Calculated properties

RPBE//rev-vdW-DF2 predicts that the elementary step SiH₃Cl* → SiH₂Cl* + H* on Mo₃Si(110) (Si termination) with CO pre-adsorbed at 3.0 per nm² (1.35 nm² of surface per periodic cell) (remark: the top lies below the separated reactants or products) has an energy barrier for the surface reaction from the adsorbed initial state of 0.17 eV, a reverse activation barrier from the separately adsorbed products of -0.08 eV, a transition-state energy relative to the gas-phase reactant of -0.61 eV and a transition-state destabilisation relative to the clean surface, both energies referenced to the gas (positive = less stable) of 0.12 eV. HSE06 predicts that defect complex of an oxygen vacancy and an added hydrogen atom near the a-La₂O₃/a-SiO₂ heterointerface (6.0 Å deep in a-SiO₂, measured from interface 1) (remark: one site in one model; the passivant doesn't stay bonded at the defect; includes a wider rearrangement of the stack; its depth differs with its charge; not checked against measurements) has a binding energy versus interstitial H 3.5 Å into amorphous SiO₂, positive if bound, p-type limit with EF at the a-La₂O₃ VBM of 2.02 eV. r2SCAN on HSE06 geometries gives Hf on La's site next to Hf on La's site in hexagonal La2O3 (P-3m1) (charge -1, spin 1/2, about C1 symmetry, nucleus: O with 4 La at 2.32 to 2.39 Å, 4.5 Å from the atom with the most spin) (remark: this charge is never the stable one; the cell is far too small for this state; in a test radical the isotropic part was over 25% off the all-electron value) a ¹⁷O isotropic hyperfine coupling constant of -4.02 MHz and an A_dip(¹⁷O) (A∥ = A_iso + 2A_dip) of -3.68 MHz. HSE06 ΔSCF on r2SCAN+rVV10 geometries predicts that a C atom (in C2H2; bonded to H and C, and to Si of the surface) of reacted C2H2 (inserted into a surface Ge-Si bond) on Si₀.₅Ge₀.₅(100)-(2×1):H with one H per dimer atom (surface concentration Γ = 0.82 nm⁻²) (remark: not checked against measurements; one random arrangement of the alloy; other products may be lower; less sure, as electrons probably drifted into a level that the hole pulls down) has a C 1s binding energy shift relative to the C atom bonded to H and C in gas-phase C₂H₂ of -2.95 eV. r2SCAN+rVV10 with PBEsol's Born charges and ε∞ gives a rutile TiO₂ supercell (16 formula units) containing 1 oxygen vacancy and 2 In substituting for Ti (most stable configuration found, fully relaxed cell, P1 symmetry, parent rutile axes a ≤ b, monodomain response at 0 K and fixed strain) (remark: this method missed its lab check; the rutile cell can't hold a distortion that may lower it; undoped rutile TiO2 comes out much too soft) a ⟨εs⟩ of 88.7, an εa(0) of 58.4, a static dielectric constant along b of 57.5 and a static dielectric tensor component εcc of 150. RPBE gives Cu substituted for Si at the coincidence interface of tetragonal MoSi₂(110) and the Si-terminated 3C-SiC(111) surface (solute coverage 1 atom per 0.71 nm², 4:9 coincidence cell, 0.1° rotation, SiC strained -2% and -2.3%) (remark: not checked against measurements; an idealized interface, with no sites tried inside the SiC) a segregation energy at the most stable site, relative to a substitutional site in bulk MoSi₂ (negative = favorable segregation) of -0.18 eV. r2SCAN with HSE06 band edges gives Ru on Si's site in HfSiO4 (I41/amd) (remark: less sure for a partly filled d or f shell; an unsure finite-size correction; the host's gap may be too narrow) a transition level (3−/4−) above Ev of 6.13 eV and a transition level (3−/4−) below Ec of 1.11 eV. HSE06 predicts that In on Hf's site next to interstitial Cu in monoclinic HfO2 (P21/c) (charge +1, spin 1/2, about C1 symmetry, nucleus: O with 1 Cu at 1.91 Å and 3 Hf at 2.13 to 2.20 Å, 1.91 Å from the atom with the most spin) has a l = 1 component of the spin population in the atom's PAW sphere of 0.073 electrons. r2SCAN+rVV10//rev-vdW-DF2 predicts that adsorbed H₂ on Mo(321) with preadsorbed I at 6.3 atoms/nm² (1.11 nm² of surface per periodic cell) (remark: the same calculation in rev-vdW-DF2 missed its lab check on clean surfaces; an adsorbed state may be short-lived) has a ΔE_ads (negative for stable adsorption) of -0.04 eV. GGA-PBEsol gives a (001) superlattice composed of the perovskites CaTiO₃ and CaHfO₃ (cation planes per layer: 1 and 1, stress: zero, space group: P21, axes: pseudocubic with a ≤ b) (remark: not checked against measurements; the cell is polar, so this may be a frozen ferroelectric's response) an ionic polarization calculated from formal charges of 6.6 μC/cm². GGA-PBEsol predicts that the band of the antisymmetric Zn-O stretch of O bonded to Hf and two Zn (one mode per cell) at the reacting site before the step O-H* + O-HfCl3* → (O)2HfCl2* + HCl (earlier: HfCl4 binds at O-H and loses Cl as HCl) on amorphous InGaZnO₄ with 6.9 OH/nm² (cell covering 1.2 square nanometres) (remark: not checked against measurements; one small patch, and a learned potential made the glass; less sure, as it couples to atoms that were held) has an IIR per cell (E ⊥ surface) of 0.4 km/mol. r²SCAN gives Hf₀.₅Zr₀.₅O₂ (polar orthorhombic Pca2₁) doped with Pr on 6.25% of the cation sublattice and charge-balanced by vacancies on 1.56% of O sites (0 GPa, Hf₁₅Zr₁₅Pr₂O₆₃ quasirandom supercell, single configuration, single domain, 1-axis on the long axis, 3-axis on the polarization vector as defined from cubic fluorite) (remark: not checked against measurements) an elastic stiffness coefficient c44 (Voigt notation) of 85 GPa, an elastic stiffness coefficient c55 (Voigt notation) of 75 GPa and an elastic stiffness coefficient c66 (Voigt notation) of 110 GPa. RPBE//rev-vdW-DF2 predicts that the reaction Ni(tmeda)Cl* + Al(CH3)2Cl2* → Ni(tmeda)(CH3)Cl* + Al(CH3)Cl2* on Al-terminated NiAl(100) (tmeda: tetramethylethylenediamine) has a ΔE‡ from the separately adsorbed reactants of 2.20 eV. r2SCAN+rVV10 predicts that fluorinated anatase TiO2(001), with 4.7 terminal F per nm², after replacing 3.1 O per nm² by 2 F each (1.28 nm² cell) (remark: a rebuilt layer, which a real surface needn't reach) has an average Bader charge on added F atoms coordinated to 2 Ti of -0.72 e and an average F-Ti distance for added F with 2 bonded Ti neighbors of 1.982 Å. r2SCAN on r2SCAN+rVV10 geometries gives a C atom (in C5H7O2; bonded to H and 2 C) of reacted acetylacetone (enol) (split into C5H7O2 (on In) and H (on O)) on hydroxylated bixbyite In₂O₃(111) substrate with 3.4 × 10¹⁴ bridging OH groups/cm² (surface concentration Γ = 0.56 nm⁻²) (remark: other products may be lower) a Bader charge on C in the ground state of 0.03 e, a Bader charge of C with the core hole (hole charge included) of -1.26 e and a screening electrons gained by the adsorbate with the core hole (Bader count, which overstates charge transfer) of 0.17. rev-vdW-DF2//r2SCAN+rVV10 gives the reaction Pt(MeCp)Me3 → Pt(MeCp)Me2* + Me* (dissociative adsorption) on clean Co(0001) (cell cross-section 0.84 nm² parallel to the surface) (remark: not checked against measurements) an adsorption energy of the reactant before it reacts (negative values mean binding) of -0.74 eV and a reaction energy from separated reactants to product of -1.68 eV.